CaZnF$_{4}$(010) slab (#65), film thickness 7.1 Å by PBEsol → surface energy per unit area 0.44 J/m2
MnBiSbTe$_{4}$ (#160), two-dimensional (2D) nanosheet, 1 layer thick by PBE+D3(BJ) → magnetic moment 0.71 μ_B/atom
NiCoB$_{2}$(001) slab (#11), film thickness 5.3 Å by r2SCAN → density of electronic states g(E) within roughly 0.2 eV on either side of the Fermi level 0.665 states/eV per atom
ThGeTe (I4/mmm) by r2SCAN+SOC (remark: doubtful: it includes the strain energy of another functional's geometry) → enthalpy of formation -1.13 eV/atom
Ga$_{3}$Al$_{2}$As$_{5}$ (#160) by r2SCAN (remark: doubtful: it includes the strain energy of another functional's geometry) → enthalpy of formation -0.53 eV/atom
TlIn (#166), Mg substituting for In ($\mathrm{Mg_{In}}$), 1-in-16 replacement by PBE → a 3.470 Å, unit cell dimension c 16.84 Å, average of the 12 shortest interatomic distances from the doping site 3.415 Å, change in average atomic volume -0.744 %
Si$_{4}$GeC$_{3}$ (#8), neutral vacant Si site ($\mathrm{Va_{Si}}$) (site 1 of 4), 32-atom supercell, referenced to the pure elements by LDA (remark: doubtful: it includes the strain energy of another functional's geometry) → E$_{form}$ 0.73 eV
(11-20) potassium lutetium tetrafluoride surface (#166), 5.8 Å film by PBEsol → EA 2.03 eV